According to AM05, carbon-site phosphorus (PC) (next to 6 Ta) in Ta4Zr3C7 (C2/m) (14.3% P doping) has a mean density of states in a window of roughly ±0.4 eV centred on EF of 0.311 states/eV per atom.
At the PBE level, titanium-site scandium (ScTi) in Al6WTi (P4/mmm) (1 in every 4 substituted) shows a mean density of states in a window of roughly ±0.4 eV centred on EF of 0.357 states/eV per atom.
At the r2SCAN+rVV10 level, ZrSe3 (P21/m) shows a mean density of states in a window of roughly ±0.4 eV centred on EF of 0.092 states/eV per atom.
At the PBEsol level, neutral antisite aluminum on the antimony sublattice (AlSb) in AlInNSb (R3m) (28 atoms per supercell) (remark: doubtful) shows a mean density of states in a window of roughly ±0.4 eV centred on EF of 0.211 states/eV per atom.
According to r2SCAN, ordered Nb3Al0.5Ga0.5 (Pm-3) has a mean density of states in a window of roughly ±0.4 eV centred on EF of 1.166 states/eV per atom.
According to PBE+D3(BJ), sulfur-site bromine (BrS) (site 7 of 7) in Ta2Mo2S7Se (P3m1) (1 in every 21 substituted) (remark: doubtful) has a mean density of states in a window of roughly ±0.4 eV centred on EF of 0.303 states/eV per atom.
According to r2SCAN, selenium-site bromine (BrSe) (site 1 of 2) in α-gold monoselenide (1 in every 12 substituted) has a mean density of states in a window of roughly ±0.4 eV centred on EF of 0.176 states/eV per atom.
At the r2SCAN level, Sn3CuAu2 (P-6m2) shows a mean density of states in a window of roughly ±0.4 eV centred on EF of 0.315 states/eV per atom.
At the BLYP level, Al5CuW2 (Cmmm) (at a (110) biaxial strain of +1.6%) shows a mean density of states in a window of roughly ±0.4 eV centred on EF of 0.178 states/eV per atom.
At the LDA level, Pt4Ni2GeSi5 (Pm) shows a mean density of states in a window of roughly ±0.4 eV centred on EF of 0.257 states/eV per atom.
At the rSCAN level, Pt2SnSe6 (P-3m1) shows a mean density of states in a window of roughly ±0.4 eV centred on EF of 0.120 states/eV per atom.
According to PBE, BiRu3Hf3P2 (P-6) has a mean density of states in a window of roughly ±0.4 eV centred on EF of 0.488 states/eV per atom and a highest Γ-point phonon frequency of the simulation cell of 362.6 1/cm.
At the PBE+D3(BJ) level, O substituting for N in In2NAs (R3m) (under -2% of biaxial strain in the (0001) plane (on the ordered crystal's own axes), 1 in 7) shows a mean density of states in a window of roughly ±0.4 eV centred on EF of 0.248 states/eV per atom.
According to PBEsol, a neutral titanium vacancy (VTi) (next to 3 C and 3 N) in Ti2CN (P-1) (32 atoms per supercell) has a mean density of states in a window of roughly ±0.4 eV centred on EF of 0.230 states/eV per atom.
At the PBEsol level, a neutral nitrogen vacancy (Vac_N) in VWN2 (P63/mmc) (32 atoms per supercell) shows a mean density of states in a window of roughly ±0.4 eV centred on EF of 0.361 states/eV per atom.
According to PBE+D3(BJ), tellurium-site iodine (ITe) in Hf2SSe2Te (P3m1) (1 in every 4 substituted) (remark: doubtful) has a mean density of states in a window of roughly ±0.4 eV centred on EF of 0.221 states/eV per atom.
According to PBE, neutral antisite beryllium on the nickel sublattice (BeNi) in NiBe4Si (F-43m) (24 atoms per supercell) has a mean density of states in a window of roughly ±0.4 eV centred on EF of 0.233 states/eV per atom.
At the r2SCAN level, germanium-site silicon (SiGe) in Rh2YGe2 (I4/mmm) (10% Si doping) shows a mean density of states in a window of roughly ±0.4 eV centred on EF of 0.449 states/eV per atom.
According to PBE, ordered Si0.125Ge0.875 (R3) has a mean density of states in a window of roughly ±0.4 eV centred on EF of 0.201 states/eV per atom and a ΔE_mix vs. Ia-3 Si and Ia-3 Ge of 11.98 meV per atom.
At the r2SCAN level, Ti8Si5Ge3 (P2/m) shows a mean density of states in a window of roughly ±0.4 eV centred on EF of 0.527 states/eV per atom.
According to PBE, molybdenum-site tantalum (TaMo) in double perovskite barium iron molybdate (Fm-3m) (1 in every 4 substituted) has a mean density of states in a window of roughly ±0.4 eV centred on EF of 0.193 states/eV per atom, a degree of spin polarisation around EF of -97.24 %, a net magnetic moment of the simulation cell (spin only) of 17 μB and a maximum spin magnetic moment on a single atom of 3.618 μB.
According to AM05, Zr4GaAl3 (Pmmm) has a mean density of states in a window of roughly ±0.4 eV centred on EF of 0.718 states/eV per atom.
At the PBEsol level, hafnium-site titanium (Ti_Hf) (site 3 of 5) in VHf5C2N4 (Cm) (1 in every 15 substituted) shows a mean density of states in a window of roughly ±0.4 eV centred on EF of 0.315 states/eV per atom, a degree of spin polarisation around EF of 0.80 %, a net magnetic moment of the simulation cell (spin only) of 1.274 μB and a maximum spin magnetic moment on a single atom of 0.912 μB.
According to PBE, In3La (R-3m) has a mean density of states in a window of roughly ±0.4 eV centred on EF of 0.513 states/eV per atom.
According to PBE, tin-site antimony (SbSn) (8-fold site) in shandite-type Sn2Ni3S2 (R-3m) (1 in every 8 substituted) (remark: doubtful) has a mean density of states in a window of roughly ±0.4 eV centred on EF of 0.457 states/eV per atom.
At the PBE+D3(BJ) level, TaNbS2Se2 (P3m1) (remark: doubtful) shows a mean density of states in a window of roughly ±0.4 eV centred on EF of 0.668 states/eV per atom.
According to PBE+D3(BJ), Hf4Se5Te3 (Cm) has a mean density of states in a window of roughly ±0.4 eV centred on EF of 0.201 states/eV per atom.
At the r2SCAN level, O substituting for C in alpha-Ta2C (P-3m1) (1 in 9) shows a mean density of states in a window of roughly ±0.4 eV centred on EF of 0.318 states/eV per atom.
According to PBEsol, SnSi3CGe3 (Pm) has a mean density of states in a window of roughly ±0.4 eV centred on EF of 0.193 states/eV per atom.
According to r2SCAN, cobalt-site copper (CuCo) in Co2CsAs2 (I4/mmm) (1 in every 10 substituted) has a mean density of states in a window of roughly ±0.4 eV centred on EF of 0.596 states/eV per atom.
At the PBEsol level, a neutral nitrogen vacancy (VN) (next to 6 Hf) in ordered Hf0.5Zr0.5N (P-3m1) (32 atoms per supercell) shows a mean density of states in a window of roughly ±0.4 eV centred on EF of 0.304 states/eV per atom.
According to PBE+D3(BJ), a neutral platinum vacancy (VPt) (next to 3 S and 3 Te) in Pt2SSe2Te (P3m1) (24 atoms per supercell) (remark: doubtful: it relaxed to a cell whose proportions differ from the given one's by over 8%) has a mean density of states in a window of roughly ±0.4 eV centred on EF of 0.370 states/eV per atom.